Simulation summary

formula & space group & case & theory & remark & result \\
\hline
Rb2CoF6 & Fm-3m & -1.2% uniaxial strain along [001] & PBEsol & doubtful & E(ε) − E(0) 0.133 meV per atom; uniaxial stress (tension positive) -0.240 GPa \\
Cu$_2$NiCoLa$_2$Si$_4$ & P4mm & (110) in-plane biaxial strain of -1.5% & PET-OMat-S (machine-learned potential) & - & E(ε) − E(0) 3.870 meV per atom; average of the two in-plane principal stresses (tension taken as positive) -2.495 GPa \\
Sn5S2SeTe2 & R-3m & +0.8% biaxial strain in the (0001) plane & optPBE-vdW & - & E(ε) − E(0) 0.786 meV per atom; average of the two in-plane principal stresses (tension taken as positive) 0.553 GPa \\
Ca2HfTiO6 & I4/m & +2.4% uniaxial strain along [100] & PBEsol & - & E(ε) − E(0) 4.235 meV per atom; uniaxial stress (tension positive) 4.978 GPa \\